A full inhibitor layer of 1,2,4-triazole (bound by triazole → C2H3N3*) on bare W(110) (1.48 nm² cell, 2.7 molecules per nm²) was studied in optB88-vdW//r2SCAN+rVV10 (remark: r2SCAN+rVV10 missed its lab check on layers' densities and losses; sensitive to the site), where its average energy change of the reaction per molecule equals -4.43 eV and its reaction energy for re-adsorption of the most weakly bound molecule equals -4.12 eV.
Within r2SCAN+rVV10, a full inhibitor layer of acetic acid (bound by AcOH → C2H3O2* + ½ H2) on clean TiN(100) surface (1.78 nm² supercell, coverage of 5.6 molecules/nm²) (remark: this method missed its lab check on layers' densities and losses) is found to have an average energy change of the reaction per molecule of -2.55 eV and a reaction energy for re-adsorption of the most weakly bound molecule of -2.50 eV.